Computed values

HSE06 on r2SCAN geometries predicts that an In atom (bonded to 5 O; 3.39 Å from the defect) at an O vacancy (charge 0; the missing O was bonded to 3 In; nearest metals In at 1.9 Å, In at 2.5 Å, In at 2.5 Å, In at 3.1 Å and In at 3.3 Å) in amorphous indium zinc oxide with an atomic In:Zn ratio of 5:1 (remark: such values missed their lab check, which had only other elements; a learned potential made the glass; it may ionize in a larger cell) has a ¹¹⁵In quadrupolar coupling constant C_Q of -218 MHz.

HSE06 on r2SCAN geometries gives an In atom (bonded to 4 O and 1 H; to 5 O without the defect; 1.94 Å from the defect) at an O vacancy holding one H (charge +1; as H on metal; the missing O was bonded to 3 In and 1 Zn; nearest metals Zn at 1.9 Å, In at 2.1 Å, In at 2.5 Å, In at 2.6 Å and Zn at 3.5 Å) in a-InGaZnO (In:Ga:Zn = 2:1:1) (remark: such values missed their lab check, which had only other elements; a learned potential made the glass) a ¹¹⁵In quadrupolar coupling constant C_Q of 228 MHz.

LAK on r2SCAN geometries predicts that an In atom (bonded to 6 O; 2.21 Å from the defect) at an O vacancy (charge +2; the missing O was bonded to 2 In and 2 Ga; nearest metals In at 2.2 Å, Ga at 2.4 Å, In at 2.5 Å, Ga at 2.6 Å and Ga at 3.4 Å) in amorphous indium gallium oxide with an atomic In:Ga ratio of 3:1 (remark: such values missed their lab check, which had only other elements; a learned potential made the glass; includes a lasting rearrangement of the glass) has a ¹¹⁵In quadrupolar coupling constant C_Q of -175 MHz.

LAK on r2SCAN geometries gives an In atom (bonded to 5 O; 3.23 Å from the defect) at interstitial H (charge -1; as H on metal; nearest metals In at 1.8 Å, In at 2.1 Å, Zn at 2.2 Å, Zn at 2.8 Å and Ga at 3.0 Å) in amorphous In-Ga-Zn oxide (In:Ga:Zn = 4:1:1) (remark: such values missed their lab check, which had only other elements; a learned potential made the glass; the structure isn't a minimum in HSE06; usually not the lowest form at this charge; the sign means little, as η is near 1) a ¹¹⁵In quadrupolar coupling constant C_Q of 164 MHz.

HSE06 on r2SCAN geometries gives an In atom (bonded to 4 O; 3.68 Å from the defect) at interstitial H (charge -1; as H on metal; nearest metals In at 1.8 Å, In at 1.9 Å, Ga at 3.1 Å, Ga at 3.3 Å and In at 3.3 Å) in amorphous In-Ga-Zn oxide (In:Ga:Zn = 10:1:1) (remark: such values missed their lab check, which had only other elements; a learned potential made the glass; usually not the lowest form at this charge; includes a lasting rearrangement of the glass) a ¹¹⁵In quadrupolar coupling constant C_Q of 170 MHz.

HSE06 on r2SCAN geometries gives an In atom (neighbours O at 2.01, 2.12, 2.17 and 2.59 Å; H at 1.69 Å; nearest metal Ga at 3.07 Å; 1.7 Å from the defect) at an O vacancy holding two H (charge 0; as two H on metals; the missing O was bonded to 2 In and 1 Ga; nearest metals In at 1.8 Å, Ga at 1.8 Å, In at 2.3 Å, Ga at 3.1 Å and Ga at 3.2 Å) in a-InGaZnO (In:Ga:Zn = 1:3:2) (remark: such values missed their lab check, which had only other elements; a learned potential made the glass) a ¹¹⁵In quadrupolar coupling constant C_Q of -498 MHz and a ηQ of 0.20.

HSE06 on r2SCAN geometries predicts that an In atom (bonded to 6 O at 2.11 to 2.38 Å) in amorphous indium zinc oxide with an atomic In:Zn ratio of 1:1 (defect-free, quenched sample 3) (remark: such values missed their lab check, which had only other elements; a learned potential made the glass) has a ¹¹⁵In quadrupolar coupling constant C_Q of -170 MHz.

r2SCAN with semicore states gives an In atom (bonded to 5 O at 2.06 to 2.22 Å) in melt-quenched amorphous InGaZnO4 (quench rate 270 K/ps) (defect-free, quenched sample 8) (remark: such values missed their lab check, which had only other elements; a learned potential made the glass) a ¹¹⁵In quadrupolar coupling constant C_Q of -242 MHz.

HSE06 on r2SCAN geometries predicts that an In atom (bonded to 5 O; to 6 O without the defect; 2.87 Å from the defect) at interstitial H (charge -1; as a hydroxyl; nearest metals In at 2.3 Å, Zn at 2.5 Å, In at 2.6 Å, Zn at 2.8 Å and In at 2.9 Å) in a-InGaZnO (In:Ga:Zn = 4:2:3) (remark: such values missed their lab check, which had only other elements; a learned potential made the glass; metals trap two of the electrons, and in HSE06 such forms are almost never as stable as charge +1; includes a lasting rearrangement of the glass) has a ¹¹⁵In quadrupolar coupling constant C_Q of 157 MHz.

HSE06 on r2SCAN geometries gives an In atom (bonded to 6 O; to 5 O without the defect; 2.69 Å from the defect) at interstitial H (charge +1; as a hydroxyl; nearest metals Zn at 2.3 Å, Zn at 2.6 Å, Zn at 2.6 Å, In at 2.7 Å and In at 2.8 Å) in a-InGaZnO (In:Ga:Zn = 1:1:2) (remark: such values missed their lab check, which had only other elements; a learned potential made the glass) a ¹¹⁵In quadrupolar coupling constant C_Q of 180 MHz.

HSE06 on r2SCAN geometries predicts that an In atom (with a share of the trapped electrons; neighbours O at 2.13, 2.21, 2.27 and 2.57 Å; nearest metal In at 3.15 Å; 2.41 Å from the defect) at interstitial H (charge -1; as a hydroxyl; nearest metals In at 2.4 Å, In at 2.7 Å, In at 2.7 Å, In at 2.8 Å and In at 3.0 Å) in amorphous indium gallium oxide with an atomic In:Ga ratio of 1:2 (remark: such values missed their lab check, which had only other elements; a learned potential made the glass; it may ionize in a larger cell; metals trap two of the electrons, and in HSE06 such forms are almost never as stable as charge +1; includes a lasting rearrangement of the glass) has a ¹¹⁵In quadrupolar coupling constant C_Q of 331 MHz and a ηQ of 0.43.

HSE06 on r2SCAN geometries predicts that an In atom (bonded to 6 O at 2.10 to 2.21 Å) in a-InGaZnO (In:Ga:Zn = 1:2:1) (defect-free, quenched sample 2) (remark: such values missed their lab check, which had only other elements; a learned potential made the glass; the sign means little, as η is near 1) has a ¹¹⁵In quadrupolar coupling constant C_Q of -88 MHz.